Computed values

Within r2SCAN, the (101) tetragonal Fe5Si2B surface [I4/mcm, No. 140] is found to have a work function φ of 4.3 eV.